RhAl [Pm-3m], interstitial I, under 1 bar of I2, if no compound forms by r2SCAN+rVV10 on rescaled r2SCAN geometries (remark: not checked against measurements; the small cell strains the interstitial, raising its energy) → log10 of the solubility in I atoms per host atom (100 °C) -173.7, log10 of the solubility in I atoms per host atom (400 °C) -98.3, log10 of the solubility in I atoms per host atom (800 °C) -63.3
cubic Pt (platinum) [Fm-3m, #225], point defect I_i, p(I2) = 1 bar, compound formation neglected by r2SCAN+rVV10 on rescaled r2SCAN geometries (remark: not checked against measurements; run without spin, though r2SCAN would give the crystal moments; the small cell strains the interstitial, raising its energy) → log10 of the solubility in I atoms per host atom (100 °C) -105.8, log10 of the solubility in I atoms per host atom (400 °C) -60.6, log10 of the solubility in I atoms per host atom (800 °C) -39.5